DFT results

Calculations on glassy Sn$_{20.9}$Zn$_{12.8}$W$_{2.9}$O$_{63.4}$ with r2SCAN meta-GGA (remark: a learned potential made the glass) yield a static dielectric constant ε$_0$ of 14.7. Calculations on glassy AgSbS (atomic ratio Ag:Sb:S = 5:21:74) with r²SCAN+rVV10 (remark: a learned potential made the glass) yield a gravimetric density of 3.445 g/cc, an elastic modulus (E) of 17.4 GPa, a bond length averaged over all bonds of 2.380 angstrom and a formation energy of -0.0479 eV per atom. With r²SCAN+rVV10, we obtain for glassy Si–Zr–O–N (32.3 at.% Si, 8.6 at.% Zr, 13.6 at.% O and 45.5 at.% N) (remark: a learned potential made the glass) a gravimetric density of 3.550 g/cc, an elastic modulus (E) of 188 GPa, an avg. CN of cations of 4.38, a bond length averaged over all bonds of 1.853 angstrom and a formation energy of -1.58 eV per atom. With r²SCAN with HSE06's shift, we obtain for glassy Si–B–O–N (29.8 at.% Si, 9.9 at.% B, 32 at.% O and 28.3 at.% N) (remark: a learned potential made the glass) a calculated band gap energy by the Tauc method of 5.48 eV and a refractive index at a wavelength of 633 nm of 1.686. Calculations on glassy Hf–Al–O–N (31.9 at.% Hf, 2.4 at.% Al, 62.4 at.% O and 3.3 at.% N) with r²SCAN+rVV10 (remark: a learned potential made the glass) yield a gravimetric density of 9.378 g/cc, an elastic modulus (E) of 160 GPa, an avg. CN of cations of 6.38, a bond length averaged over all bonds of 2.104 angstrom and a formation energy of -3.59 eV per atom. With r²SCAN with HSE06's shift, we obtain for glassy Si–La–O–N (34.3 at.% Si, 6 at.% La, 23.9 at.% O and 35.8 at.% N) (remark: a learned potential made the glass) a refractive index at a wavelength of 633 nm of 1.917. Calculations on glassy GeAs$_4$Te$_5$ with r2SCAN meta-GGA (remark: a learned potential made the glass) yield a static dielectric constant ε$_0$ of 20.6. Calculations on amorphous Fe79B14W7 with r2SCAN meta-GGA (remark: a learned potential made the glass) yield a gravimetric density of 8.613 g/cc, a mean coordination of 12.3, a bond length averaged over all bonds of 2.528 angstrom and a formation energy of 0.104 eV per atom. With r²SCAN+rVV10, we obtain for glassy Hf$_{23}$Zr$_{7.8}$Al$_3$O$_{66.2}$ (remark: a learned potential made the glass) a gravimetric density of 8.020 g/cc, an elastic modulus (E) of 146 GPa, an avg. CN of cations of 6.27, a bond length averaged over all bonds of 2.096 angstrom and a formation energy of -3.67 eV per atom. Calculations on glassy Nb$_{16.8}$Hf$_{13.7}$O$_{69.5}$ with r²SCAN with HSE06's shift (remark: a learned potential made the glass) yield a calculated band gap energy by the Tauc method of 4.32 eV and a refractive index at a wavelength of 633 nm of 2.130. With r²SCAN with HSE06's shift, we obtain for glassy In$_{28.1}$Ge$_{3.8}$Si$_{3.4}$Zr$_{2.7}$O$_{62}$ (remark: a learned potential made the glass) a refractive index at a wavelength of 633 nm of 2.028. Calculations on glassy Hf$_{14}$Al$_{7.5}$La$_{7.2}$Ti$_{7.2}$O$_{64.2}$ with r²SCAN with HSE06's shift (remark: a learned potential made the glass) yield a calculated band gap energy by the Tauc method of 4.44 eV and a refractive index at a wavelength of 633 nm of 2.048.